Simulation summary

With DFT-r2SCAN, we obtain for an O atom (bonded to 1 Ga and 3 Zn; 3.32 Å from the defect) at an O vacancy (charge 0; the missing O was bonded to 4 Zn; nearest metals Zn at 1.6 Å, Zn at 1.7 Å, Zn at 1.7 Å, Zn at 2.0 Å and Zn at 3.1 Å) in amorphous Ga-Zn oxide (Ga:Zn = 1:5) (remark: such values missed their lab check; a learned potential made the glass) a ¹⁷O quadrupole coupling constant (C_Q) of 3.23 MHz and a quadrupole asymmetry parameter η of 0.77.
Calculations on interstitial N at the coincidence interface of Al3Sc(111) with N-terminated wurtzite AlN(000-1) (most stable interstitial site, 1.16 nm² per solute atom, 4:13 coincidence of surface unit cells, 13.9° in-plane rotation, strain in AlN of 3.2% and 3.2%) with DFT-r2SCAN (remark: not checked against measurements; an idealized interface, with no sites tried inside the AlN) yield a solute segregation energy from a bulk interstitial position in Al3Sc (negative for binding) of -1.56 eV.
Calculations on the recoil ejection of H from the surface of Si0.5Ge0.5(100)-(2×1):H surface with one H bonded to each dimer atom (H on top of the slab with 1 H-Ge bond to the surface, kicked 25° off the outward normal along a random unobstructed azimuth, 1.22 nm² lateral cell, 0 K) with RPBE on r2SCAN geometries (remark: not checked against measurements) yield an E_removal (neutral H to infinite separation, unrelaxed) of 2.96 eV.
Calculations on a substrate-free (100) film of beta-Ga2O3 (C2/m) made up of 6 cationic layers (indexed on a 12.2 × 3.0 × 5.8 Å cell, 2×1 cell, bare, doped with 1 Mg for Ga and 1 interstitial H per 35 Å² cell, dopants in the outermost cation layer) with r2SCAN+rVV10 (remark: not checked against measurements) yield a solution energy (taking up rock-salt MgO and H2O and giving off β-Ga2O3) of -0.550 eV per Mg and a vacuum-level offset of the doped film minus that of the undoped film (dopant-side face relative to the opposite face) of -1.10 eV.
With DFT-HSE06, we obtain for substitutional W (W_Ge) in diamond-cubic Ge (N↑ − N↓ equivalent to 2 μB at q = 0 and 1 μB at q = -1) (remark: the spin is unsure; such barriers missed their lab check, and real ones can be far lower) a Marcus barrier for electron capture in charge state 0 of 0.00 eV, a ΔEb for hole capture, q = -1 (classical, from potential energy curves along the configuration coordinate) of 2.36 eV and a Marcus hole-capture barrier, q = -1 of 1.87 eV.
Calculations on Sn_1 on Ir(111) with r2SCAN+rVV10 yield a minimum adatom–Ir distance at the TS of the lowest-barrier hop of 2.62 Å, a Δz from the clean surface's topmost atom, at the saddle point of the hop with the lowest activation energy of 2.24 Å, a q_Bader at the saddle point of the easiest hop of 0.68 e and a magnitude of the adatom's Hirshfeld magnetic moment (spin only) at the easiest hop's transition state of 0.00 Bohr magnetons.
With r2SCAN on HSE06 geometries, we obtain for a Rh interstitial (Rh_i) in beta-Si3N4 in P63/m, no. 176 (charge +2, spin 1/2, about Ci symmetry, nucleus: Si with 4 N at 1.72 to 1.76 Å, 3.5 Å from the atom with the most spin, mean of 2 alike) a net unpaired spin inside the atomic Voronoi polyhedron of 0.002 electrons.
Calculations on a CoAl(001)/KNbO3(001)/CoAl(001) capacitor (P4mm film, Co-terminated electrodes) under short-circuit boundary conditions (16 cation planes thick, ending in NbO2 below and KO above, CsCl-type CoAl strained to fit the film, abrupt single-domain model, polarized toward the top interface, reached by spontaneous reversal from the opposite polarity, planes counted from the interface that the polarization points away from) with r2SCAN+rVV10 (remark: not checked against measurements) yield a mean QTAIM charge of the cations in cation plane 1 of 2.55 e, a mean QTAIM charge of the cations in cation plane 2 of 0.84 e, a mean QTAIM charge of the cations in cation plane 3 of 2.85 e, a mean QTAIM charge of the cations in cation plane 4 of 0.83 e, a mean QTAIM charge of the cations in cation plane 5 of 2.86 e and a mean QTAIM charge of the cations in cation plane 6 of 0.83 e.
Calculations on an O atom (bonded to 1 In, 1 Ga and 2 Zn; 3.70 Å from the defect) at an O vacancy (charge +2; the missing O was bonded to 2 In and 1 Zn; nearest metals In at 2.2 Å, In at 2.3 Å, Zn at 2.5 Å, Zn at 2.9 Å and Ga at 3.5 Å) in In-Ga-Zn oxide (amorphous, 2:1:2 metal atomic ratio) with LAK on r2SCAN geometries (remark: such values missed their lab check; a learned potential made the glass) yield a ¹⁷O quadrupole coupling constant (C_Q) of -1.03 MHz.
Calculations on the Cl–C complex (Cl_S–C_S) in 2H-MoS2 in P63/mmc, no. 194 (2H polytype, at the measured lattice, charge +1, C3v symmetry, atom: the defect's C, with 3 Mo as neighbours) with DFT-r2SCAN yield an Einstein frequency along the stiffest axis (all other atoms fixed) of 610 cm-1, an Einstein wavenumber along the intermediate principal axis (all other atoms fixed) of 604 cm-1 and a lowest principal Einstein frequency of the atom with the rest of the lattice held fixed of 592 cm-1.
With ωB97M-V//ωB97X-D3(BJ), we obtain for the gas-phase abstraction Ir(EtCp)(CO)2 + OH → Ir(cyclo[C(CHCH3)CHCHCHCH])(CO)2 + H2O an Eckart tunneling coefficient of the highest-lying transition state at 100 °C of 1, an Eckart tunneling coefficient of the highest-lying transition state at 200 °C of 1, an Eckart tunneling coefficient of the highest-lying transition state at 300 °C of 1 and an Eckart tunneling coefficient of the highest-lying transition state at 400 °C of 1.
With DFT-PBEsol, we obtain for CaTiO3 perovskite with 2 Na on Ca sites and 1 oxygen vacancy per 8 f.u. (minimum-energy configuration among those sampled, fully optimized, P1 symmetry, a ≤ b ≤ c in pseudocubic notation) (remark: not checked against measurements; the perovskite cell's tilts and polarity may come from its cation order) an average bond angle at the anions bridging octahedra of 155.0 ° and a largest deviation of α, β or γ from 90° of 1.0 °.